Computed values

transition-state theory on ωB97M-V//r²SCAN+rVV10 run on a-HfO2 (6.7 OH/nm²), reaction O-H* + Hf(NEtMe)4 → O-Hf(NEtMe)3* + HNEtMe (Hf(NEtMe)4 = tetrakis(ethylmethylamido)hafnium) at a full inhibitor layer of ethanol (bound by EtOH + OH* → C2H5O* + H2O; 5.9 per nm²), less one molecule per cell,, surface cell area 1.19 nm², p = 10 Pa (remark: not checked against measurements; crowded by its periodic images; one patch of a glass that a learned potential made; with estimated vibrations) finished: log10 of the site-normalized net reaction rate in s⁻¹ at 150 °C, with competing channels neglected = -20.4, log10 of the site-normalized net reaction rate in s⁻¹ at 250 °C, with competing channels neglected = -17.9, log10 of the site-normalized net reaction rate in s⁻¹ at 350 °C, with competing channels neglected = -16.2
transition-state theory on r²SCAN+rVV10 run on bare Ru(0001), reaction HfCl4 → HfCl3* + Cl* at a full inhibitor layer of p-toluidine (bound by toluidine → C7H8N* + ½ H2; 1.9 per nm²), 1.57 nm² cell, gas at 10 Pa (remark: not checked against measurements; an unconfirmed saddle; the inhibitors move aside, over an unknown barrier; the product can fall back, so it assumes a further step that takes 1 s; the top may be a constrained point on the way into the layer; with estimated vibrations) finished: log10 of the site-normalized net reaction rate in s⁻¹ at 150 °C, with competing channels neglected = 1.1, log10 of the site-normalized net reaction rate in s⁻¹ at 250 °C, with competing channels neglected = -1.5, log10 of the site-normalized net reaction rate in s⁻¹ at 350 °C, with competing channels neglected = -3.4
transition-state theory on r²SCAN+rVV10 run on clean W(110) surface, reaction HfCp2Cl2 → Hf(C5H5)2Cl* + Cl* (HfCp2Cl2 = dichlorobis(cyclopentadienyl)hafnium) at a full inhibitor layer of butanethiol (bound by BuSH → C4H9S* + ½ H2; 6.1 per nm²), less one molecule per cell,, surface cell area 1.48 nm², p = 10 Pa (remark: not checked against measurements; a product has no bond to the surface, and might desorb; from a constrained structure, not a true saddle; its electronic state is in doubt; the product can fall back, so it assumes a further step that takes 1 s; the reference layer relaxed to a lower form; with estimated vibrations) finished: log10 of the site-normalized net reaction rate in s⁻¹ at 150 °C, with competing channels neglected = -20.5, log10 of the site-normalized net reaction rate in s⁻¹ at 250 °C, with competing channels neglected = -19.5, log10 of the site-normalized net reaction rate in s⁻¹ at 350 °C, with competing channels neglected = -18.7
transition-state theory on rev-vdW-DF2//r²SCAN+rVV10 run on clean TiN(100), reaction MoO2Cl2 → MoO2Cl2* (between the inhibitors) at a full inhibitor layer of isopropanol (bound by iPrOH → C3H7O* + ½ H2; 5.0 per nm²), less one molecule per cell,, surface cell area 1.78 nm², p = 10 Pa (remark: not checked against measurements; a lower path may exist; from a constrained structure, not a true saddle; the top may be a constrained point on the way into the layer; with estimated vibrations) finished: log10 of the site-normalized net reaction rate in s⁻¹ at 250 °C, with competing channels neglected = 4.2, log10 of the site-normalized net reaction rate in s⁻¹ at 400 °C, with competing channels neglected = 3.8, log10 of the site-normalized net reaction rate in s⁻¹ at 550 °C, with competing channels neglected = 3.2
transition-state theory on ωB97M-V//r²SCAN+rVV10 run on α-cristobalite SiO2(101) with 4.9 single silanols per nm², reaction O-H* + Ru(PhEt)(Et-chd) → O-Ru(Et-chd)(PhEt·H)* (Ru(PhEt)(Et-chd) = (1-ethyl-1,4-cyclohexadiene)(ethylbenzene)ruthenium), 1.63 nm² cell, gas at 10 Pa (remark: r2SCAN+rVV10 missed its lab check on sticking probabilities; a lower path may exist; the product can fall back, so it assumes a further step that takes 1 s; with estimated vibrations) finished: log10 of the site-normalized net reaction rate in s⁻¹ at 150 °C, with competing channels neglected = -16.5, log10 of the site-normalized net reaction rate in s⁻¹ at 250 °C, with competing channels neglected = -14.0, log10 of the site-normalized net reaction rate in s⁻¹ at 350 °C, with competing channels neglected = -13.8, log10 of the site-normalized net reaction rate in s⁻¹ at 450 °C, with competing channels neglected = -14.1
transition-state theory on rev-vdW-DF2//r²SCAN+rVV10 run on bare Cu(110), reaction Ru(tmm)(CO)3 → Ru(CO)3* + tmm* (Ru(tmm)(CO)3 = tricarbonyl(trimethylenemethane)ruthenium) at a full inhibitor layer of (dimethylamino)trimethylsilane (bound by SiMe3(NMe2) → SiC5H14N* + ½ H2; 1.9 per nm²), less one molecule per cell,, 1.08 nm² cell, gas at 10 Pa (remark: not checked against measurements; from a constrained structure, not a true saddle; the product can fall back, so it assumes a further step that takes 1 s; with estimated vibrations) finished: log10 of the site-normalized net reaction rate in s⁻¹ at 150 °C, with competing channels neglected = 2.8, log10 of the site-normalized net reaction rate in s⁻¹ at 250 °C, with competing channels neglected = 2.6, log10 of the site-normalized net reaction rate in s⁻¹ at 350 °C, with competing channels neglected = 0.4